amorphous 10:1:1 indium-gallium-zinc oxide, O atom (bonded to 4 In; 3.00 Å from the defect) at an O vacancy holding one H (charge -1; as H on metal; the missing O was bonded to 3 In and 1 Ga; nearest metals In at 1.8 Å, Ga at 1.9 Å, In at 2.4 Å, In at 2.8 Å and In at 3.4 Å) | LAK on r²SCAN geometries (remark: such values missed their lab check; a learned potential made the glass; it may ionize in a larger cell; metals trap two of the electrons, and in HSE06 such forms are almost never as stable as charge +1) | ¹⁷O NMR quadrupolar coupling parameter C_Q 2.02 MHz
SiO2 (silicon dioxide) in #92, α-cristobalite structure | DFT-PBEsol | lattice constant a 5.024 Å | unit cell dimension c 7.001 Å